DFT results

Compound & System & Functional & Remark & Isotropic ⁶⁹Ga hyperfine coupling a [MHz] & Axial ⁶⁹Ga hyperfine coupling b (A∥ = a + 2b) [MHz] \\
\hline
alpha-gallium(III) nitride & Sc_{Ga}–Fᵢ, charge 0, spin 1/2, about Cs symmetry, nucleus: Ga with 4 N at 1.95 Å, 1.95 Å from the atom with the most spin, mean of 2 alike & HSE06 hybrid DFT & this charge is never the stable one; the isotropic part lacks core polarization & -76.5 & -1.92 \\